Simulation summary

With hybrid DFT (HSE06), we obtain for CuAlSe$_2$(110)/AlGaAs$_2$(112) [zincblende (110)], fit 3 (remark: not checked against measurements) a valence band offset ΔE$_v$ (positive if lower in the substrate) of -0.39 eV and a conduction band offset ΔE$_c$ (positive if lower in the substrate) of 0.15 eV.